With DFT (r2SCAN), we obtain for Sb$_{\mathrm{Ga}}$ in gallium(III) nitride (on 1 of 18 sublattice sites) a calculated largest eigenvalue gap in the neighborhood of the Fermi level of 1.278 eV and a calculated gap between the highest occupied and lowest unoccupied levels of 1.278 eV. In the lab, undoped GaN (2H, P63mc) shows a band gap of 3.4 eV. With hybrid DFT (HSE06), we obtain for Mg substituting for Nb in Nb4O5 (space group P42/nmc) (1 in 16) a mean density of states in a window of roughly ±0.4 eV centred on E$_{F}$ of 0.170 states/eV per atom.